compound, symmetry, system, method, remark, result
MnZn, Pm-3m, -, GGA-PBEsol, doubtful, spin polarisation near the Fermi level -56.73 %
modderite (CoAs), -, "arsenic-site gallium, sublattice concentration 1/16", r²SCAN+rVV10, "doubtful: the average over energy may be far from the value at the Fermi level itself, and can even change the other way", spin polarisation near the Fermi level 21.63 %
VW2NbS8, Pmm2, -, PBE+D3(BJ), doubtful, spin polarisation near the Fermi level -4.57 %; largest spin moment on one atom 0.230 μB
Co3Cu, Pm-3m, "(111) slab, film 4.1 angstroms in thickness", GGA-PBE, doubtful, spin polarisation near the Fermi level -58.86 %